DFT results

When an O vacancy with 2 La in place of 2 Hf beside it near the interface of amorphous HfO2 on monolayer WS2 (1.1 Å into the amorphous HfO2 from interface 1) is calculated with HSE06+D3(BJ) (remark: one site in one model; shallow levels aren't counted; a nearby site is lower; a lower state of another sort isn't counted), the stable charge q (E_F at the ML WS2 VBM) is 2 e and the ground-state defect charge q with ε_F at the monolayer WS2 conduction-band minimum is 0.00 e.